Bi2TeS2 in #166, temperature: 600, bands: hse06, carriers: electrons, doping: 19 / r2SCAN's bands fitted to HSE06's (without spin-orbit coupling) / HSE06 energy gap Eg of the underlying band structure 1.73 eV
CaBi2Se4 in #166, temperature: 900, bands: hse06, carriers: electrons, doping: 19 / r2SCAN's bands fitted to HSE06's (without spin-orbit coupling) / HSE06 energy gap Eg of the underlying band structure 1.31 eV
ZnBeO2 in #122, temperature: 300, bands: hse06, carriers: electrons, doping: 18 / r2SCAN's bands fitted to HSE06's (without spin-orbit coupling) / HSE06 energy gap Eg of the underlying band structure 4.60 eV
Cd2GeSiP4 in #82, temperature: 600, bands: hse06, carriers: holes, doping: 19 / r2SCAN's bands fitted to HSE06's (without spin-orbit coupling) / HSE06 energy gap Eg of the underlying band structure 2.08 eV
BaHgO2 in #166, temperature: 300, bands: hse06, carriers: electrons, doping: 19 / r2SCAN's bands fitted to HSE06's (without spin-orbit coupling) / HSE06 energy gap Eg of the underlying band structure 3.99 eV
CuGa5Te8 in #111, temperature: 600, bands: hse06, carriers: holes, doping: 19 / r2SCAN's bands fitted to HSE06's (without spin-orbit coupling) / HSE06 energy gap Eg of the underlying band structure 1.02 eV
Pb2Bi2O2S3 in #12, temperature: 900, bands: hse06, carriers: electrons, doping: 19 / r2SCAN's bands fitted to HSE06's (without spin-orbit coupling) / HSE06 energy gap Eg of the underlying band structure 1.56 eV
Zn2Si2SbAs3 in #5, temperature: 600, bands: hse06, carriers: holes, doping: 19 / r2SCAN's bands fitted to HSE06's (without spin-orbit coupling) / HSE06 energy gap Eg of the underlying band structure 1.38 eV
W2SbAs3O12 in #6, temperature: 900, bands: hse06, carriers: electrons, doping: 19 / r2SCAN's bands fitted to HSE06's (without spin-orbit coupling) / HSE06 energy gap Eg of the underlying band structure 3.36 eV
NaBeSb in #194, temperature: 900, bands: hse06, carriers: holes, doping: 19 / r2SCAN's bands fitted to HSE06's (without spin-orbit coupling) / HSE06 energy gap Eg of the underlying band structure 1.49 eV
Bi2SeS2 in #62, temperature: 600, bands: hse06, carriers: electrons, doping: 19 / r2SCAN's bands fitted to HSE06's (without spin-orbit coupling) / HSE06 energy gap Eg of the underlying band structure 1.64 eV
BiRhSe in #198, temperature: 600, bands: hse06, carriers: holes, doping: 19 / r2SCAN's bands fitted to HSE06's (without spin-orbit coupling) / HSE06 energy gap Eg of the underlying band structure 0.69 eV
Zn3SeS2 in #9, temperature: 900, bands: hse06, carriers: holes, doping: 19 / r2SCAN's bands fitted to HSE06's (without spin-orbit coupling) / HSE06 energy gap Eg of the underlying band structure 2.90 eV
Bi4Te3S3 in R3m, temperature: 600, bands: hse06, carriers: holes, doping: 19 / r2SCAN's bands fitted to HSE06's (without spin-orbit coupling) / HSE06 energy gap Eg of the underlying band structure 0.57 eV